Calculated properties

At the r2SCAN+D3(BJ) level, Pt3TeSSe4 in P3m1, no. 156 shows an electronic DOS in a window of about ±0.2 eV centered on the Fermi energy of 0.203 states/eV per atom.